Computed values

crystal	symmetry	case	functional	DOS near E_F (about ±0.2 eV) [states/eV per atom]
Mg2La3Ag	P4/mmm	(101) surface, 11.0 Å film	r²SCAN	0.991
Ti2NbIn	P4/mmm	(110) face, 4.7 Å film	r²SCAN	1.363